| compound | space group | system | method | result |
|---|---|---|---|---|
| RhCaN | P4$_{2}$/mmc | - | HSE06 | lowest zone-centre optic mode frequency (negative when imaginary) 98.07 cm^-1 |
| Al$_{5}$N$_{3}$PAs | Imm2 | - | HSE06 | formation energy -0.87 eV/atom |
| Ga$_{2}$InYN$_{4}$ | I-4 | -3.6% equibiaxial strain in (001), other strain components zero | HSE06 | calculated smallest valence-to-conduction band gap at the same k-point 3.104 eV |
| ordered Ti$_{0.5}$Hf$_{0.5}$S$_{1.5}$Se$_{0.5}$ | P3m1 | - | HSE06 | calculated energy gap 0.65 eV |